[scalar-relativistic PBE0] neutral Ca atom interacting with a neutral Tc atom in vacuum, lowest state identified, atoms colliding head-on, vs. initial relative kinetic energy (remark: not checked against measurements): turning-point distance for a collision energy of 1 eV = 1.852 Å, turning-point distance for a collision energy of 3 eV = 1.705 Å, turning-point distance for a collision energy of 10 eV = 1.498 Å, turning-point distance for a collision energy of 30 eV = 1.286 Å, turning-point distance for a collision energy of 100 eV = 1.026 Å, turning-point distance for a collision energy of 300 eV = 0.804 Å
[scalar-relativistic LDA] neutral C atom interacting with a neutral Sc atom in vacuum, lowest state identified, atoms colliding head-on, vs. initial relative kinetic energy (remark: not checked against measurements): turning-point distance for a collision energy of 1 eV = 1.237 Å, turning-point distance for a collision energy of 3 eV = 1.183 Å, turning-point distance for a collision energy of 10 eV = 1.064 Å, turning-point distance for a collision energy of 30 eV = 0.908 Å, turning-point distance for a collision energy of 100 eV = 0.712 Å, turning-point distance for a collision energy of 300 eV = 0.520 Å
[scalar-relativistic MP2] neutral C atom interacting with a neutral Re atom in vacuum, lowest state identified, atoms colliding head-on, vs. initial relative kinetic energy (remark: not checked against measurements; lacks spin-orbit coupling, which matters here): turning-point distance for a collision energy of 1 eV = 1.301 Å, turning-point distance for a collision energy of 3 eV = 1.266 Å, turning-point distance for a collision energy of 10 eV = 1.178 Å, turning-point distance for a collision energy of 30 eV = 1.038 Å, turning-point distance for a collision energy of 100 eV = 0.838 Å
[scalar-relativistic MP2] neutral Ne atom interacting with a neutral In atom in vacuum, lowest state identified, atoms colliding head-on, vs. initial relative kinetic energy (remark: not checked against measurements): turning-point distance for a collision energy of 1000 eV = 0.4958 Å, turning-point distance for a collision energy of 3000 eV = 0.3259 Å
[scalar-relativistic ωB97M-V] neutral Re atom interacting with a neutral Pb atom in vacuum, lowest state identified, atoms colliding head-on, vs. initial relative kinetic energy (remark: not checked against measurements): turning-point distance for a collision energy of 300 eV = 1.038 Å, turning-point distance for a collision energy of 1000 eV = 0.789 Å, turning-point distance for a collision energy of 3000 eV = 0.594 Å
[scalar-relativistic MP2] neutral Ni atom interacting with a neutral Pb atom in vacuum, lowest state identified, atoms colliding head-on, vs. initial relative kinetic energy (remark: not checked against measurements; lacks spin-orbit coupling, which matters here; far from CCSD(T), as second order isn't enough): turning-point distance for a collision energy of 1 eV = 1.752 Å, turning-point distance for a collision energy of 3 eV = 1.698 Å, turning-point distance for a collision energy of 10 eV = 1.575 Å
[scalar-relativistic r2SCAN] neutral Ga atom interacting with a neutral Hf atom in vacuum, lowest state identified, atoms colliding head-on, vs. initial relative kinetic energy (remark: not checked against measurements): turning-point distance for a collision energy of 300 eV = 0.876 Å, turning-point distance for a collision energy of 1000 eV = 0.656 Å, turning-point distance for a collision energy of 3000 eV = 0.4809 Å
[scalar-relativistic LDA] an isolated pair of neutral Pd and Pt atoms, lowest electronic state found, head-on collision, by centre-of-mass energy (remark: not checked against measurements): turning-point distance for a collision energy of 300 eV = 0.971 Å, turning-point distance for a collision energy of 1000 eV = 0.739 Å, turning-point distance for a collision energy of 3000 eV = 0.544 Å
[scalar-relativistic ωB97M-V] an isolated pair of neutral Y and Cd atoms, lowest electronic state found, head-on collision, by centre-of-mass energy (remark: not checked against measurements): turning-point distance for a collision energy of 1 eV = 2.498 Å, turning-point distance for a collision energy of 3 eV = 2.191 Å, turning-point distance for a collision energy of 10 eV = 1.822 Å, turning-point distance for a collision energy of 30 eV = 1.502 Å, turning-point distance for a collision energy of 100 eV = 1.181 Å, turning-point distance for a collision energy of 300 eV = 0.928 Å
[scalar-relativistic r2SCAN] an isolated pair of neutral B and Ca atoms, lowest electronic state found, head-on collision, by centre-of-mass energy (remark: not checked against measurements): turning-point distance for a collision energy of 1 eV = 1.698 Å, turning-point distance for a collision energy of 3 eV = 1.526 Å, turning-point distance for a collision energy of 10 eV = 1.218 Å, turning-point distance for a collision energy of 30 eV = 0.966 Å, turning-point distance for a collision energy of 100 eV = 0.723 Å, turning-point distance for a collision energy of 300 eV = 0.4933 Å
[scalar-relativistic MP2] neutral Nb atom interacting with a neutral Sb atom in vacuum, lowest state identified, atoms colliding head-on, vs. initial relative kinetic energy (remark: not checked against measurements): turning-point distance for a collision energy of 1000 eV = 0.703 Å, turning-point distance for a collision energy of 3000 eV = 0.501 Å
[scalar-relativistic PBE0] neutral Na atom interacting with a neutral Bi atom in vacuum, lowest state identified, atoms colliding head-on, vs. initial relative kinetic energy (remark: not checked against measurements): turning-point distance for a collision energy of 300 eV = 0.798 Å, turning-point distance for a collision energy of 1000 eV = 0.556 Å, turning-point distance for a collision energy of 3000 eV = 0.3828 Å
[scalar-relativistic LDA] an isolated pair of neutral Na and Cu atoms, lowest electronic state found, head-on collision, by centre-of-mass energy (remark: not checked against measurements): turning-point distance for a collision energy of 1 eV = 1.648 Å, turning-point distance for a collision energy of 3 eV = 1.521 Å, turning-point distance for a collision energy of 10 eV = 1.306 Å, turning-point distance for a collision energy of 30 eV = 1.089 Å, turning-point distance for a collision energy of 100 eV = 0.855 Å, turning-point distance for a collision energy of 300 eV = 0.632 Å
[scalar-relativistic Hartree-Fock] neutral Mg atom interacting with a neutral Sb atom in vacuum, lowest state identified, atoms colliding head-on, vs. initial relative kinetic energy (remark: not checked against measurements): turning-point distance for a collision energy of 1000 eV = 0.528 Å
[scalar-relativistic Hartree-Fock] an isolated pair of neutral Ga and Pt atoms, lowest electronic state found, head-on collision, by centre-of-mass energy (remark: not checked against measurements; lacks spin-orbit coupling, which matters here): turning-point distance for a collision energy of 1 eV = 1.872 Å, turning-point distance for a collision energy of 3 eV = 1.784 Å, turning-point distance for a collision energy of 10 eV = 1.603 Å, turning-point distance for a collision energy of 30 eV = 1.395 Å, turning-point distance for a collision energy of 100 eV = 1.140 Å
[scalar-relativistic LDA] an isolated pair of neutral Kr and In atoms, lowest electronic state found, head-on collision, by centre-of-mass energy (remark: not checked against measurements): turning-point distance for a collision energy of 1000 eV = 0.674 Å, turning-point distance for a collision energy of 3000 eV = 0.4753 Å
[scalar-relativistic CCSD(T)] neutral Ga atom interacting with a neutral Sn atom in vacuum, lowest state identified, atoms colliding head-on, vs. initial relative kinetic energy (remark: not checked against measurements): turning-point distance for a collision energy of 1 eV = 1.973 Å, turning-point distance for a collision energy of 3 eV = 1.845 Å, turning-point distance for a collision energy of 10 eV = 1.626 Å, turning-point distance for a collision energy of 30 eV = 1.382 Å, turning-point distance for a collision energy of 100 eV = 1.115 Å, turning-point distance for a collision energy of 300 eV = 0.886 Å
[scalar-relativistic PBE0] neutral Si atom interacting with a neutral Sb atom in vacuum, lowest state identified, atoms colliding head-on, vs. initial relative kinetic energy (remark: not checked against measurements; the basis may hold a barely bound electron too tightly): turning-point distance for a collision energy of 3000 eV = 0.3732 Å
[scalar-relativistic CCSD(T)] neutral I atom interacting with a neutral Re atom in vacuum, lowest state identified, atoms colliding head-on, vs. initial relative kinetic energy (remark: not checked against measurements): turning-point distance for a collision energy of 300 eV = 1.016 Å, turning-point distance for a collision energy of 1000 eV = 0.757 Å, turning-point distance for a collision energy of 3000 eV = 0.558 Å
[scalar-relativistic PBE0] an isolated pair of neutral Te and Au atoms, lowest electronic state found, head-on collision, by centre-of-mass energy (remark: not checked against measurements): turning-point distance for a collision energy of 1 eV = 1.988 Å, turning-point distance for a collision energy of 3 eV = 1.905 Å, turning-point distance for a collision energy of 10 eV = 1.742 Å, turning-point distance for a collision energy of 30 eV = 1.535 Å, turning-point distance for a collision energy of 100 eV = 1.274 Å, turning-point distance for a collision energy of 300 eV = 1.028 Å
[scalar-relativistic LDA] neutral C atom interacting with a neutral Cu atom in vacuum, lowest state identified, atoms colliding head-on, vs. initial relative kinetic energy (remark: not checked against measurements): turning-point distance for a collision energy of 1 eV = 1.278 Å, turning-point distance for a collision energy of 3 eV = 1.219 Å, turning-point distance for a collision energy of 10 eV = 1.090 Å, turning-point distance for a collision energy of 30 eV = 0.914 Å, turning-point distance for a collision energy of 100 eV = 0.700 Å, turning-point distance for a collision energy of 300 eV = 0.527 Å
[scalar-relativistic MP2] an isolated pair of neutral Ne and La atoms, lowest electronic state found, head-on collision, by centre-of-mass energy (remark: not checked against measurements): turning-point distance for a collision energy of 3000 eV = 0.3406 Å
[scalar-relativistic ωB97M-V] neutral Mn atom interacting with a neutral Tl atom in vacuum, lowest state identified, atoms colliding head-on, vs. initial relative kinetic energy (remark: not checked against measurements; lacks spin-orbit coupling, which matters here): turning-point distance for a collision energy of 1 eV = 2.233 Å, turning-point distance for a collision energy of 3 eV = 2.023 Å, turning-point distance for a collision energy of 10 eV = 1.732 Å, turning-point distance for a collision energy of 30 eV = 1.457 Å, turning-point distance for a collision energy of 100 eV = 1.149 Å
[scalar-relativistic PBE0] neutral Cl atom interacting with a neutral Sc atom in vacuum, lowest state identified, atoms colliding head-on, vs. initial relative kinetic energy (remark: not checked against measurements): turning-point distance for a collision energy of 1000 eV = 0.4622 Å, turning-point distance for a collision energy of 3000 eV = 0.3011 Å